With HSE06 hybrid DFT, we obtain for Fe at the La position (Fe_La) in hexagonal La2O3 (P-3m1, #164) (charge 0, spin 5/2, about C3v symmetry, nucleus: La with 7 O at 2.37 to 2.77 Å, 3.93 Å from the atom with the most spin, mean of 6 alike) (remark: hardly checked against measurements for such a metal; the isotropic part lacks core polarization) a ¹³⁹La Fermi contact hyperfine coupling of 2.79 MHz and a b(¹³⁹La) (A∥ = a_iso + 2b) of 0.49 MHz.